ZrN (space group P63/mmc) (-1.5% biaxial strain in the (11-20) plane) was studied in DFT (LDA), where its density of states within about 0.2 eV of the Fermi level equals 0.242 states/eV per atom, its energy relative to the unstrained cell equals 9.845 meV/atom and its mean in-plane stress, positive in tension equals -9.399 GPa.